{"compound": "SrTiO3/SrSnO3 superlattice (perovskite structure, (110) orientation)", "system": "1 and 1 cation planes in turn, stress-free", "method": "HSE06 on r²SCAN+rVV10 geometries", "remark": "not checked against measurements", "relative energy ΔE referenced to 0.5 perovskite SrTiO3 and 0.5 perovskite SrSnO3 [meV per formula unit]": 51.8}